Calculated properties

We ran rev-vdW-DF2 on NH2NH adsorbed on Rh(111) precovered with 3.0 PF3 per nm² (1.01 nm² cell) and found that its shortest N-Rh distance (adsorbate N, surface Rh) is 2.07 Å, its d_N–H of the adsorbed species is 1.03 Å and its d(N–N) in the adsorbate is 1.45 Å.